First-principles data

ZnSnBr6, sheet by r2SCAN => calculated band gap 2.50 eV
Ca2PF (#166) by HSE06@PBE => calculated band gap 1.81 eV
GaN (#194) by WC => calculated band gap 0.93 eV [experiment: GaN (wurtzite, P63mc): band gap = 3.4 eV (at Γ)]
LaTiNO2 (Pmma), at 15 GPa by LDA => calculated band gap 0.55 eV